Computed values

At the HSE06-D3(BJ)//r2SCAN+rVV10 level, the reaction BH3(g) + H* → BH2* + H2(g) (exchange with a surface group; the two bonds swap partners) at a surface Si atom on hydrogen-covered silicon (001)-2×1 surface with its in-plane lattice parameter changed by +3.0% (2.51 nm² simulation cell) (remark: not checked against measurements; a higher saddle may lie on the way; the saddle covers only a later part of the step; the saddle covers only part of the step) shows a reverse barrier (from the adsorbed products) of 0.08 eV. At the HISS level, a Ge dangling bond (backed by three Ge) near the interface of HfO2 on Ge(001) (0.6 Å into the Ge from interface 1, the upper (001) face of Ge against HfO2, total charge +1, reaction: Ge-H → bare Ge + H in a nearby bond) (remark: one path at one site in one model; a route with other bond changes is lower; an end point may not be fully relaxed; may include a change elsewhere in the stack; the climb out of an intermediate well exceeds this barrier; more than one step, with one saddle converged; not checked against measurements) shows a reverse barrier of 0.72 eV.